* CaPd2As [Pnma]: r²SCAN, for its lowest face E_surf 0.85 J m⁻², electron work function 3.92 eV
* indium(III) antimonide-I: r²SCAN+rVV10, for its lowest face E_surf 0.55 J m⁻², ionisation potential (IP) of the facet 4.73 eV
* TlMoF4 [C2/c]: r²SCAN+U, for its lowest face E_surf 0.26 J m⁻², ionisation potential (IP) of the facet 5.22 eV
* Sr5Si2P [I4/mcm]: r²SCAN+rVV10, for its lowest face E_surf 0.59 J m⁻², electron work function 3.11 eV
* Rb2Zn3GeAs4 [C222, No. 21]: r²SCAN, for its lowest face E_surf 0.27 J m⁻², ionisation potential (IP) of the facet 1.65 eV
* Sc3SiC [Pm-3m, No. 221]: r²SCAN, for its lowest face E_surf 1.40 J m⁻², electron work function 3.31 eV
* Gd2BiN [P4/nmm]: r²SCAN, for its lowest face E_surf 0.38 J m⁻², electron work function 3.87 eV
* MnPd4 [I4/m]: r²SCAN, for its lowest face E_surf 1.50 J m⁻², electron work function 4.92 eV
* LaNi2B2 [C2/c]: r²SCAN, for its lowest face E_surf 1.38 J m⁻², electron work function 2.17 eV
* Ba3Ir2Zn7 [I4/mmm, No. 139]: r²SCAN, for its lowest face E_surf 0.38 J m⁻², electron work function 3.02 eV
* TiTaN [P3m1]: r²SCAN, for its lowest face E_surf 2.24 J m⁻², electron work function 3.94 eV
* Sc5Ge2Sb2 [Cmce]: r²SCAN, for its lowest face E_surf 0.72 J m⁻², electron work function 4.55 eV
* BaPdSn3 [I4mm, No. 107]: r²SCAN, for its lowest face E_surf 0.62 J m⁻², electron work function 3.69 eV
* Ni13Ir3 [Amm2, No. 38]: r²SCAN, for its lowest face E_surf 2.11 J m⁻², electron work function 5.05 eV
* ScRuAl [I4mm, No. 107]: r²SCAN, for its lowest face E_surf 1.41 J m⁻², electron work function 3.29 eV
* Mg2AuAl [Cmcm]: r²SCAN, for its lowest face E_surf 0.85 J m⁻², electron work function 4.15 eV